[r²SCAN] Co3Ni (P63/mmc, hexagonal), O interstitial: O–host binding energy for a single guest atom = 0.15 eV, ΔV on adding one O atom = 10.8 Å³, ΔM_tot of the cell on adding one O atom = 2.15 μB
[PBEsol] MgN5Zr4 (I4/m, tetragonal), O interstitial: O–host binding energy for a single guest atom = 0.22 eV, ΔV on adding one O atom = 11.3 Å³, ΔM_tot of the cell on adding one O atom = 0.00 μB
[r²SCAN] GePt5 (C2/m, monoclinic), O interstitial: O–host binding energy for a single guest atom = -0.77 eV, ΔV on adding one O atom = 11.7 Å³, ΔM_tot of the cell on adding one O atom = 0.00 μB
[r²SCAN+rVV10] MgHg2Se3 (Imm2), interstitial O: O–host binding energy for a single guest atom = 0.92 eV, ΔV on adding one O atom = 5.2 Å³, ΔM_tot of the cell on adding one O atom = 0.00 μB
[r²SCAN] CuGe64 (R-3m, rhombohedral), O interstitial (remark: with the framework broken): O–host binding energy for a single guest atom = 1.84 eV
[r²SCAN] Pt2Ge5 (C2/c), interstitial O (remark: with the framework broken): O–host binding energy for a single guest atom = 1.23 eV
[r²SCAN] Ca2Ga3 (Fdd2, orthorhombic), O interstitial: O–host binding energy for a single guest atom = 4.13 eV, ΔV on adding one O atom = 10.3 Å³, ΔM_tot of the cell on adding one O atom = 0.00 μB
[r²SCAN] Pd3Te4 (C2/m, monoclinic), O interstitial: O–host binding energy for a single guest atom = 0.30 eV, ΔV on adding one O atom = 8.7 Å³, ΔM_tot of the cell on adding one O atom = 0.00 μB